formula & space group & case & method & result \\
\hline
ZrSnTe$_{4}$ & #10 & - & PBE+D3(BJ) & a-axis length 6.327 Å; lattice parameter b 3.910 Å; c lattice constant 7.336 Å; volumetric mass density 6.591 g/cc; mean nearest-neighbour (NN) spacing 2.898 Å; interaxial angle β in the conventional cell 90.61 ° \\
WMoSe$_{4}$ & #164 & substitutional niobium on the tungsten site ($\mathrm{Nb_{W}}$), Nb doping level: 16.7% & PBE+D3(BJ) & a-axis length 3.292 Å; c lattice constant 25.30 Å; average bond length at the dopant site (6 nearest neighbors) 2.565 Å; relative variation of the volume per atom 0.247 % \\
hexagonal zinc telluride & #186 & substitutional gallium on the zinc site ($\mathrm{Ga_{Zn}}$), 5.56% Ga doping, +1% biaxial strain in the (0001) plane & GGA-PBE & a-axis length 4.403 Å; c lattice constant 7.132 Å; average bond length at the dopant site (4 nearest neighbors) 2.774 Å; relative variation of the volume per atom 0.316 % \\
15R-silicon carbide & #160 & substitutional nitrogen on the carbon site ($\mathrm{N_{C}}$) (site 2 of 5), substitution level 1/20 & GGA-PBEsol & a-axis length 3.077 Å; c lattice constant 37.67 Å; average bond length at the dopant site (4 nearest neighbors) 1.918 Å; relative variation of the volume per atom -0.507 % \\
VMoN$_{2}$ & #164 & - & GGA-PBEsol & a-axis length 2.780 Å; c lattice constant 5.442 Å \\
GaAlAsSb & #160 & +0.8% biaxial strain in the (0001) plane, indexed on the ordered cell & GGA-PBE & a-axis length 4.255 Å; c lattice constant 20.64 Å \\
GaAlB$_{4}$N$_{6}$ & #156 & substitutional lead on the aluminum site ($\mathrm{Pb_{Al}}$), substitution level 1/4 & GGA-PBE & a-axis length 2.785 Å; c lattice constant 14.10 Å; average bond length at the dopant site (4 nearest neighbors) 2.096 Å; relative variation of the volume per atom 3.287 % \\
Sc$_{2}$InGaO$_{6}$ & #146 & substitutional tin on the gallium site ($\mathrm{Sn_{Ga}}$), substitution level 1/4 & GGA-PBEsol & a-axis length 5.319 Å; c lattice constant 14.20 Å; average bond length at the dopant site (6 nearest neighbors) 2.105 Å; relative variation of the volume per atom 2.305 % \\